DFT-HSE06 gives a pair made of vanadium substituting for Si and P substituting for Si in 4H-SiC (No. 186) (4H polytype, charge +1, spin 1/2, on the quasi-cubic site of Si and the quasi-cubic site of Si, about C1 symmetry, nucleus: Si with 4 C at 1.88 to 1.89 Å, 3.06 Å from the atom with the most spin) (remark: the isotropic part lacks core polarization) a ²⁹Si HFC Axx (principal value of smallest magnitude) of -28.5 MHz, a median-magnitude eigenvalue of A(²⁹Si) of -28.9 MHz and a ²⁹Si A-tensor eigenvalue of greatest magnitude of -34.5 MHz.